Compound & Symmetry & System & Functional & Remark & Atomic volume [Å3/atom] \\
\hline
Ag3 Cu1 Ru2 & No. 38 & biaxial ε∥ = -0.75%, (001) plane & DFT-PBEsol & - & 14.7 \\
La1 Mn1 N1 P1 & No. 129 & moments aligned ferromagnetically & DFT-HSE06 & doubtful & 14.9 \\
Co1 Ir3 & No. 221 & - & DFT-r2SCAN & - & 13.4 \\
Ir1 O6 Sc3 & No. 148 & biaxial ε∥ = +1%, (0001) plane & DFT-PBEsol & - & 11.6 \\
Ba1 Ge3 O4 & No. 190 & biaxial ε∥ = +0.8%, (10-10) plane & DFT-r2SCAN & - & 17.1 \\
ordered In2CS0.5Se0.5 & No. 82 & - & DFT-HSE06 & - & 21.3 \\
Nb2 V9 & No. 12 & pressurized to 3 GPa & DFT-r2SCAN & - & 14.0 \\
B1 Ga2 In3 Sb6 & No. 156 & - & DFT-PBEsol & - & 29.6 \\